First-principles data

Task: estimate the r2SCAN+rVV10 result for monolayer WS2 supported on NiSi2 (110).
Answer: ideal work of separation (unrelaxed) 0.355 J m-2, interlayer distance 3.33 Å, contact work function 4.94 eV and vacuum level shift on adding the 2D layer -0.124 eV